DFT results

When an O atom (bonded to 2 Ga and 1 Zn; 3.78 Å from the defect) at interstitial H (charge -1; as H on metal; nearest metals Ga at 1.6 Å, Ga at 2.7 Å, Ga at 3.2 Å, Ga at 3.2 Å and Zn at 3.4 Å) in a-GaZnO (Ga:Zn = 5:1) is calculated with HSE06 on r²SCAN geometries (remark: such values missed their lab check; a learned potential made the glass; usually not the lowest form at this charge; includes a lasting rearrangement of the glass), the ¹⁷O QCC (C_Q) is 4.96 MHz. When an O atom (bonded to 2 In, 1 Ga and 2 Zn; 2.91 Å from the defect) at an O vacancy (charge 0; the missing O was bonded to 2 In and 2 Zn; nearest metals Zn at 1.4 Å, Zn at 1.5 Å, In at 2.4 Å, In at 2.6 Å and Zn at 3.6 Å) in amorphous In-Ga-Zn-O (In:Ga:Zn = 3:1:1) is calculated with LAK on r²SCAN geometries (remark: such values missed their lab check; a learned potential made the glass), the ¹⁷O QCC (C_Q) is 2.43 MHz. We ran r²SCAN with semicore states on an O atom (bonded to 2 In, 1 Ga and 1 Zn at 1.91 to 2.23 Å) in amorphous In-Ga-Zn-O (In:Ga:Zn = 3:2:1) (pristine structure from quench run 7) (remark: such values missed their lab check; a learned potential made the glass) and found that its ¹⁷O QCC (C_Q) is -1.24 MHz. We ran LAK on r²SCAN geometries on an O atom (bonded to 4 Zn; 3.14 Å from the defect) at an O vacancy holding one H (charge +1; as H on metal; the missing O was bonded to 2 Ga and 1 Zn; nearest metals Ga at 1.8 Å, Zn at 2.1 Å, Ga at 2.8 Å, Zn at 2.9 Å and Ga at 3.2 Å) in amorphous Ga-Zn oxide (Ga:Zn = 1:1) (remark: such values missed their lab check; a learned potential made the glass) and found that its ¹⁷O QCC (C_Q) is -3.52 MHz. We ran DFT (r2SCAN) on an O atom (bonded to 1 In, 1 Ga and 1 Zn; 3.27 Å from the defect) at an O vacancy holding one H (charge +1; as H on metal; the missing O was bonded to 1 In, 1 Ga and 1 Zn; nearest metals Zn at 1.8 Å, In at 2.0 Å, Ga at 2.5 Å, Ga at 3.3 Å and In at 3.7 Å) in amorphous InGaZnO₄ quenched at 3 K/ps (remark: such values missed their lab check; a learned potential made the glass) and found that its ¹⁷O QCC (C_Q) is 5.32 MHz and its EFG tensor asymmetry is 0.26. When an O atom (bonded to 3 In and 1 Zn at 1.95 to 2.25 Å) in a-InZnO (In:Zn = 2:1) (pristine structure from quench run 7) is calculated with LAK on r²SCAN geometries (remark: such values missed their lab check; a learned potential made the glass), the ¹⁷O QCC (C_Q) is -1.76 MHz. We ran r²SCAN with semicore states on an O atom (bonded to 3 In and 1 Zn at 2.13 to 2.27 Å) in amorphous In-Ga-Zn-O (In:Ga:Zn = 10:1:1) (pristine structure from quench run 6) (remark: such values missed their lab check; a learned potential made the glass) and found that its ¹⁷O QCC (C_Q) is 2.78 MHz. We ran r²SCAN with semicore states on an O atom (bonded to 1 In, 1 Ga and 2 Zn at 1.83 to 2.26 Å) in amorphous In-Ga-Zn oxide (In:Ga:Zn = 2:1:1) (defect-free, quenched sample 8) (remark: such values missed their lab check; a learned potential made the glass) and found that its ¹⁷O QCC (C_Q) is 3.43 MHz. When an O atom (bonded to 1 Ga and 2 Zn; 3.93 Å from the defect) at an O vacancy with one H 2.9 Å away (charge -1; as H on metal; the missing O was bonded to 1 Ga and 2 Zn; the metals nearest to the vacant site are Ga at 1.5 Å, Zn at 1.7 Å, Zn at 1.8 Å, Zn at 2.7 Å and Ga at 3.3 Å) in amorphous In-Ga-Zn-O (In:Ga:Zn = 1:3:6) is calculated with LAK on r²SCAN geometries (remark: such values missed their lab check; a learned potential made the glass; metals trap two of the electrons, and in HSE06 such forms are almost never as stable as charge +1), the ¹⁷O QCC (C_Q) is 5.16 MHz. When an O atom (bonded to 1 In and 3 Zn; 3.00 Å from the defect) at an O vacancy holding one H (charge -1; as H on metal; the missing O was bonded to 1 In and 3 Zn; nearest metals In at 1.5 Å, Zn at 1.8 Å, Zn at 1.9 Å, Zn at 2.2 Å and In at 3.3 Å) in a-InZnO (In:Zn = 1:3) is calculated with HSE06 on r²SCAN geometries (remark: such values missed their lab check; a learned potential made the glass; it may ionize in a larger cell; metals trap two of the electrons, and in HSE06 such forms are almost never as stable as charge +1), the ¹⁷O QCC (C_Q) is -2.77 MHz. When an O atom (bonded to 3 In and 1 Ga; 2.99 Å from the defect) at interstitial H (charge -1; as a hydroxyl; nearest metals In at 2.4 Å, Ga at 2.4 Å, In at 2.6 Å, In at 2.6 Å and In at 3.1 Å) in a-InGaO (In:Ga = 2:1) is calculated with HSE06 on r²SCAN geometries (remark: such values missed their lab check; a learned potential made the glass; metals trap two of the electrons, and in HSE06 such forms are almost never as stable as charge +1; includes a lasting rearrangement of the glass), the ¹⁷O QCC (C_Q) is -2.14 MHz. When an O atom (bonded to 3 In at 2.03 to 2.16 Å) in a-InGaO (In:Ga = 3:1) (pristine structure from quench run 7) is calculated with LAK on r²SCAN geometries (remark: such values missed their lab check; a learned potential made the glass), the ¹⁷O QCC (C_Q) is 5.90 MHz.